o-Hf₀.₅Zr₀.₅O₂(100) on a-Al₂O₃, Hf atom (bonded to 7 O at 2.03 to 2.28 Å; 6.4 Å into the orthorhombic Hf0.5Zr0.5O2 from the interface) in a stack by DFT-HSE06 (remark: one small model of the interface; the alloy is an ordered stand-in) → ground-state IAO charge of Hf 1.55 e
amorphous HfO₂/amorphous InGaZn₄O₇ heterostructure, Hf atom (bonded to 6 O at 1.95 to 2.43 Å; 5.9 Å into the amorphous HfO2 from the interface) in a stack by DFT-HSE06 (remark: one small model of the interface) → ground-state IAO charge of Hf 1.60 e
amorphous HfO₂/amorphous In₂O₃ heterostructure, Hf atom (bonded to 8 O at 2.05 to 2.63 Å; 2.4 Å into the amorphous HfO2 from the interface) in a stack by DFT-HSE06 (remark: one small model of the interface) → ground-state IAO charge of Hf 1.50 e
In-terminated InAs(001)/HfO₂ heterostructure, Hf atom (bonded to 7 O at 2.07 to 2.23 Å; 3.7 Å into the amorphous HfO2 from the interface) in a stack by DFT-HSE06 (remark: one small model of the interface) → ground-state IAO charge of Hf 1.56 e